{"formula": "Sc3IrO6", "sg": "R-3", "xc": "r2SCAN", "remark": "doubtful", "hole conductivity effective mass (directional harmonic mean) [m0]": 2.349}
{"formula": "Mg2C3", "sg": "Pnnm", "case": "-1% biaxial strain in the (001) plane", "xc": "PBEsol", "remark": "doubtful", "hole conductivity effective mass (directional harmonic mean) [m0]": 1.278}
{"formula": "SnSi2O6", "sg": "C222", "case": "-1.2% biaxial strain in the (001) plane", "xc": "PBEsol", "hole conductivity effective mass (directional harmonic mean) [m0]": 1.871, "strain energy [meV per atom]": 1.459, "mean biaxial stress (tension positive) [GPa]": -1.063}
{"formula": "CsKPH5", "sg": "Cm", "xc": "r2SCAN", "hole conductivity effective mass (directional harmonic mean) [m0]": 1.647}
{"formula": "C6N6S3", "sg": "#4", "xc": "r2SCAN+D3(BJ)", "hole conductivity effective mass (directional harmonic mean) [m0]": 3.692}
{"formula": "Zr3Pt2NiGe3", "sg": "#156", "case": "+0.5% isotropic strain within the (11-20) plane", "xc": "r2SCAN", "hole conductivity effective mass (directional harmonic mean) [m0]": 0.480, "strain energy [meV per atom]": 0.777, "mean biaxial stress (tension positive) [GPa]": 1.320}
{"formula": "SnFBr", "sg": "#11", "xc": "rVV10", "remark": "doubtful", "hole conductivity effective mass (directional harmonic mean) [m0]": 0.484}
{"formula": "Rh4Sb4SeS3", "sg": "#146", "case": "+3% (0001) biaxial strain, out-of-plane dimension fixed", "xc": "SCAN+rVV10", "hole conductivity effective mass (directional harmonic mean) [m0]": 0.388}
{"formula": "AgPO3", "sg": "#148", "case": "at the lattice parameters of AgVO3", "xc": "r2SCAN", "remark": "doubtful", "hole conductivity effective mass (directional harmonic mean) [m0]": 1.535}
{"formula": "C18H16S2", "sg": "#14", "case": "P = 1.5 GPa", "xc": "PBEsol+D3", "remark": "doubtful", "hole conductivity effective mass (directional harmonic mean) [m0]": 3.164}
{"formula": "BaCaNH", "sg": "#186", "case": "under uniaxial strain of +2.4% in the [0001] direction", "xc": "LDA", "remark": "doubtful", "hole conductivity effective mass (directional harmonic mean) [m0]": 1.756}
{"formula": "RbAlAsH", "sg": "#186", "xc": "PBEsol", "hole conductivity effective mass (directional harmonic mean) [m0]": 0.356, "arithmetic mean of the Voigt and Reuss shear moduli [GPa]": 23.22, "Young's modulus (Voigt–Reuss–Hill average) [GPa]": 57.31, "elastic tensor component C11 [GPa]": 78.23, "elastic tensor component C12 [GPa]": 30.11}
{"formula": "CaBiAsO6", "sg": "P312", "xc": "vdW-DF3-opt2", "hole conductivity effective mass (directional harmonic mean) [m0]": 3.921}
{"formula": "K2TlInSb2", "sg": "Cm", "xc": "r2SCAN", "remark": "doubtful: the gap is so narrow that the bands may be inverted", "hole conductivity effective mass (directional harmonic mean) [m0]": 0.497}
{"formula": "La2FeRhO6", "sg": "#148", "xc": "PBEsol", "remark": "doubtful", "hole conductivity effective mass (directional harmonic mean) [m0]": 0.986}
{"formula": "Mg2CdZnTe4", "sg": "#8", "case": "under uniaxial strain of -1.5% in the [001] direction", "xc": "r2SCAN", "hole conductivity effective mass (directional harmonic mean) [m0]": 0.445, "strain energy [meV per atom]": 1.044, "uniaxial stress (+ tensile, − compressive) [GPa]": -0.644}
{"formula": "Ba2TlPCl2", "sg": "#187", "case": "+1.5% isotropic strain within the (0001) plane", "xc": "r2SCAN", "remark": "doubtful", "hole conductivity effective mass (directional harmonic mean) [m0]": 4.370}
{"formula": "BaVAsO6", "sg": "P-31c", "xc": "MS0", "hole conductivity effective mass (directional harmonic mean) [m0]": 1.602, "energy relative to the P312 ordering [meV per atom]": -0.137}
{"formula": "cubic In2CdS4", "xc": "PBEsol", "hole conductivity effective mass (directional harmonic mean) [m0]": 0.932, "lab value": "hole mass = 0.3 m_e"}
{"formula": "monoclinic benzene (C6H6)", "case": "P = 1 GPa", "xc": "mBEEF", "remark": "doubtful", "hole conductivity effective mass (directional harmonic mean) [m0]": 2.529}
{"formula": "KAgO2", "sg": "Pmmm", "case": "-3% biaxial strain in the (001) plane, other dimensions held", "xc": "r2SCAN", "remark": "doubtful", "hole conductivity effective mass (directional harmonic mean) [m0]": 1.647}
{"formula": "Zn6TeS5", "sg": "#157", "xc": "MN15-L", "hole conductivity effective mass (directional harmonic mean) [m0]": 0.481}
{"formula": "HfZrSiO6", "sg": "#107", "xc": "PBEsol", "hole conductivity effective mass (directional harmonic mean) [m0]": 0.992}
{"formula": "PbSrTi2O6", "sg": "#123", "case": "P = 4 GPa", "xc": "mBJ", "remark": "doubtful", "hole conductivity effective mass (directional harmonic mean) [m0]": 0.949}
{"formula": "orthorhombic ZnGeN2", "case": "uniaxial ε_[001] = +2%, ε⊥ = 0", "xc": "PBEsol+D3(BJ)", "hole conductivity effective mass (directional harmonic mean) [m0]": 0.464}
{"formula": "TlInB2O6", "sg": "#148", "case": "-3% (11-20) biaxial strain, out-of-plane dimension fixed", "xc": "PBEsol", "hole conductivity effective mass (directional harmonic mean) [m0]": 1.282, "strain energy [meV per atom]": 23.18, "mean biaxial stress (tension positive) [GPa]": -11.68}
{"formula": "CdPb4S3Se2", "sg": "I4/mmm", "xc": "PBEsol", "remark": "doubtful", "hole conductivity effective mass (directional harmonic mean) [m0]": 0.258}
{"formula": "Al5PSb4", "sg": "I-4", "case": "at 3 GPa", "xc": "SCAN", "hole conductivity effective mass (directional harmonic mean) [m0]": 0.265}
{"formula": "CdBH5", "sg": "#15", "xc": "r2SCAN", "hole conductivity effective mass (directional harmonic mean) [m0]": 0.938}
{"formula": "CsH5P2O8", "sg": "#2", "case": "+3% isotropic strain within the (100) plane", "xc": "r2SCAN", "remark": "doubtful", "hole conductivity effective mass (directional harmonic mean) [m0]": 9.157}
{"formula": "C30H36Br2N2O4", "sg": "#2", "case": "P = 1 GPa", "xc": "optB88-vdW", "remark": "doubtful", "hole conductivity effective mass (directional harmonic mean) [m0]": 2.235}
{"formula": "wurtzite GaP", "sg": "#186", "case": "P = 4 GPa", "xc": "PBEsol", "hole conductivity effective mass (directional harmonic mean) [m0]": 0.280, "lab value": "GaP (zincblende, F-43m) at ambient pressure: hole mass = 0.5 m_e (300 K)"}